Compound  Symmetry  Method  Result
Al<sub>7</sub>P<sub>2</sub>N<sub>3</sub>Sb<sub>2</sub>  R3m  DFT-PBEsol  atomic volume 16.4 Å³/atom
BaMgCu<sub>2</sub>P<sub>2</sub>  P-3m1  DFT-r2SCAN  a 4.065 Å; length of lattice vector c 7.851 Å; crystallographic density D<sub>x</sub> 5.182 g/cm³; mean distance to the closest neighbouring atom 2.573 Å; d<sub>min</sub>(Cu–first shell) 2.362 Å; longest Cu bond length in the first coordination shell 2.362 Å